DFT results

r²SCAN predicts that a Zn-for-Al substitution (ZnAl) in niobium trialuminide (NbAl3) (I4/mmm) (lowest-energy inequivalent site) (remark: not checked against measurements) has a Zn impurity formation energy, referenced to bulk Zn and bulk Al of 0.42 eV.
optB86b-vdW on r²SCAN geometries predicts that a Ru-for-Si substitution (RuSi) in zirconium disilicide (ZrSi2) (Cmcm) (most stable of the symmetry-inequivalent sites, chemical-potential limits from the pure elements or the onset of spontaneous vacancies, other compounds neglected) (remark: not checked against measurements) has a solution energy of Ru under Zr-rich conditions, relative to bulk Ru of -0.23 eV and a solution energy of Ru under Si-rich conditions, relative to bulk Ru of 0.77 eV.
PBEsol on r²SCAN geometries predicts that amorphous Ru80P20 with one added Ru atom (relaxation started from the biggest holes in the network, averaged over sites) (remark: not checked against measurements; a learned potential made the glass) has a dissolution energy relative to bulk Ru of 0.67 eV.
RPBE on r²SCAN geometries predicts that Sn on P's site in MoP (P-6m2) (rich limits set by the pure elements or spontaneous vacancies, ignoring other compounds) (remark: not checked against measurements) has a solution energy of Sn under Mo-rich conditions, relative to bulk Sn of 1.79 eV and a solution energy of Sn under P-rich conditions, relative to bulk Sn of 3.04 eV.